Simulation summary

According to r²SCAN, a Ga atom (bonded to 5 O; 3.68 Å from the defect) at an O vacancy holding one H (charge -1; as H on metal; the missing O was bonded to 1 Ga and 3 Zn; nearest metals Ga at 1.6 Å, Zn at 1.6 Å, Ga at 2.0 Å, Ga at 3.2 Å and Ga at 3.3 Å) in In-Ga-Zn oxide (amorphous, 1:3:2 metal atomic ratio) (remark: not checked against measurements; a learned potential made the glass; it may ionize in a larger cell; metals trap two of the electrons, and in HSE06 such forms are almost never as stable as charge +1; without the cell's charged background, about 0.2 eV higher per unit of positive charge; with the core hole its sign may differ) has a ΔE_B(Ga 1s, initial state) with respect to the pristine-film Ga average of -0.24 eV and an initial-state contribution to the Ga 1s binding energy shift, referenced to the same atom with no defect present of -0.16 eV.

At the r²SCAN level, a Ga atom (bonded to 4 O; 3.95 Å from the defect) at an O vacancy holding one H (charge +1; as H on metal; the missing O was bonded to 1 Ga and 3 Zn; nearest metals Ga at 1.9 Å, Zn at 2.1 Å, Zn at 2.7 Å, Zn at 3.3 Å and Zn at 3.4 Å) in low-density amorphous InGaZnO4 (5.53 g/cm³) (remark: not checked against measurements; a learned potential made the glass; without the cell's charged background, about 0.2 eV higher per unit of positive charge; with the core hole its sign may differ) shows a ΔE_B(Ga 1s, initial state) with respect to the pristine-film Ga average of 0.06 eV and an initial-state contribution to the Ga 1s binding energy shift, referenced to the same atom with no defect present of 0.03 eV.

At the r²SCAN level, a Ga atom (bonded to 5 O; 3.92 Å from the defect) at interstitial H (charge -1; as H on metal; nearest metals Ga at 1.6 Å, Ga at 2.0 Å, Ga at 2.4 Å, In at 3.1 Å and Ga at 3.2 Å) in amorphous oxide of In and Ga in the atomic ratio 1:5 (remark: not checked against measurements; a learned potential made the glass; usually not the lowest form at this charge; without the cell's charged background, about 0.2 eV higher per unit of positive charge; with the core hole its sign may differ) shows a ΔE_B(Ga 1s, initial state) with respect to the pristine-film Ga average of 0.06 eV and an initial-state contribution to the Ga 1s binding energy shift, referenced to the same atom with no defect present of 0.07 eV.

According to r²SCAN, a Ga atom (bonded to 4 O; 3.78 Å from the defect) at interstitial H (charge -1; as a hydroxyl; nearest metals Ga at 2.5 Å, Ga at 2.6 Å, Ga at 2.6 Å, Ga at 2.7 Å and Ga at 3.0 Å) in amorphous Ga2O3 (remark: not checked against measurements; a learned potential made the glass; metals trap two of the electrons, and in HSE06 such forms are almost never as stable as charge +1; without the cell's charged background, about 0.2 eV higher per unit of positive charge; with the core hole its sign may differ) has a ΔE_B(Ga 1s, initial state) with respect to the pristine-film Ga average of -0.28 eV and an initial-state contribution to the Ga 1s binding energy shift, referenced to the same atom with no defect present of -0.23 eV.